First-principles data

## Zr5Ge3O (space group P63/mcm)
LDA results
density of states within about 0.4 eV of the Fermi level: 0.448 states/eV per atom

## Zr$_{2}$TiNbN$_{4}$ (space group P4mm)
PBEsol results
density of states within about 0.4 eV of the Fermi level: 0.377 states/eV per atom

## Pd$_{13}$Sn$_{2}$ (space group P$\bar{1}$), V$_\text{Sn}^{0}$, cell size N$_{atoms}$ = 30
HSE03 results
density of states within about 0.4 eV of the Fermi level: 0.914 states/eV per atom

## FeNbF$_{6}$ (space group Fm$\bar{3}$m), Fe$_\text{Nb}^{0}$, cell size N$_{atoms}$ = 32
PBEsol results
density of states within about 0.4 eV of the Fermi level: 0.528 states/eV per atom
spin polarisation near the Fermi level: -95.47 %
net spin moment of the cell: 19 μB
largest spin moment on one atom: 3.863 μB

## Rh$_{4}$GaAl$_{3}$ (space group P4/mmm), Ru$_\text{Rh}$, 1-in-16 replacement
rMS-RPBEl results
density of states within about 0.4 eV of the Fermi level: 0.263 states/eV per atom

## Nb2MoRu (space group P4/mmm)
SOGGA results
density of states within about 0.4 eV of the Fermi level: 0.562 states/eV per atom

## ScNiZn$_{3}$ (space group Pm$\bar{3}$m), Zn$_\text{Ni}^{0}$, cell size N$_{atoms}$ = 30
HISS results
density of states within about 0.4 eV of the Fermi level: 0.338 states/eV per atom

## SrRh$_{2}$Ga$_{2}$ (space group I4/mmm), V$_\text{Sr}^{0}$, cell size N$_{atoms}$ = 25
r2SCAN results
density of states within about 0.4 eV of the Fermi level: 0.266 states/eV per atom

## Y8C3N (space group R-3m), neutral Y vacancy (next to 2 C and 1 N), 24-atom cell
HSE12 results
density of states within about 0.4 eV of the Fermi level: 0.447 states/eV per atom

## Ti3Cu3O (space group Fd-3m), Ag substituting for Ti, 1 in 12
r2SCAN results
density of states within about 0.4 eV of the Fermi level: 0.791 states/eV per atom

## Ba$_{2}$YFe$_{3}$O$_{8}$ (space group P4/mmm), F$_\text{O}$ (site 3 of 3), 6.25% F-doped
HISS results
remark: not the ground state
density of states within about 0.4 eV of the Fermi level: 0.048 states/eV per atom
spin polarisation near the Fermi level: -96.66 %
net spin moment of the cell: 29 μB
largest spin moment on one atom: 4.197 μB

## PtPd$_{3}$Au$_{2}$ (space group P4/mmm), V$_\text{Au}^{0}$, cell size N$_{atoms}$ = 24
r²SCAN-L results
density of states within about 0.4 eV of the Fermi level: 1.194 states/eV per atom

## CaZn$_{2}$Ga$_{3}$ (space group P6/mmm), Au$_\text{Zn}$, 1-in-12 replacement
r2SCAN results
density of states within about 0.4 eV of the Fermi level: 0.313 states/eV per atom

## Sr2AgPdAu8 (space group P-6m2)
PBEsol+SOC results
remark: doubtful
density of states within about 0.4 eV of the Fermi level: 0.316 states/eV per atom

## NbPd$_{5}$Ag$_{2}$ (space group I4/mmm)
HSEsol results
density of states within about 0.4 eV of the Fermi level: 0.337 states/eV per atom

## Sr$_{3}$BiS$_{4}$ (space group I4/mmm), H$_\text{i}^{0}$, cell size N$_{atoms}$ = 32
PBEsol results
density of states within about 0.4 eV of the Fermi level: 0.143 states/eV per atom

## AgCuO$_{2}$ (space group P6$_{3}$/mmc), V$_\text{Ag}^{0}$, cell size N$_{atoms}$ = 32
r2SCAN results
density of states within about 0.4 eV of the Fermi level: 0.298 states/eV per atom
spin polarisation near the Fermi level: 71.59 %
net spin moment of the cell: 14.98 μB
largest spin moment on one atom: 0.967 μB

## Zr$_{4}$Co$_{7}$Ge$_{6}$ (space group Im$\bar{3}$m), Ge$_\text{Co}^{0}$ (6-fold site), cell size N$_{atoms}$ = 34
r2SCAN results
density of states within about 0.4 eV of the Fermi level: 0.687 states/eV per atom

## HfTaNi$_{6}$ (space group P$\bar{6}$m2)
vdW-DF-cx results
density of states within about 0.4 eV of the Fermi level: 0.466 states/eV per atom

## PdNi2Sn (space group P4/mmm), Cd substituting for Pd, 1 in 8
PBEsol results
remark: doubtful: the average over energy may be far from the value at the Fermi level itself, and can even change the other way
density of states within about 0.4 eV of the Fermi level: 0.487 states/eV per atom

## Hf$_{2}$ScNb$_{5}$C$_{8}$ (space group P1), near configuration
r2SCAN results
density of states within about 0.4 eV of the Fermi level: 0.281 states/eV per atom
interaction energy of the pair (negative for attraction): -0.087 eV

## D022 VAl3 (space group I4/mmm), Sc substituting for V, 1 in 9
LAK results
density of states within about 0.4 eV of the Fermi level: 0.277 states/eV per atom

## Ti2Ni (space group Fd-3m)
SOGGA11 results
density of states within about 0.4 eV of the Fermi level: 1.518 states/eV per atom

## CoPd7 (space group Fm-3m), Zn substituting for Pd (next to 2 Co and 10 Pd), 1 in 28
PBEsol results
density of states within about 0.4 eV of the Fermi level: 1.385 states/eV per atom
spin polarisation near the Fermi level: -40.67 %
net spin moment of the cell: 17.18 μB
largest spin moment on one atom: 2.190 μB